{"compound": "Rh3Co7", "space_group": "P-6m2", "method": "PBEsol+DMFT", "max. long-lived d moment (PM state) [Bohr magnetons]": 0.909, "largest instantaneous d-electron local moment [Bohr magnetons]": 1.686}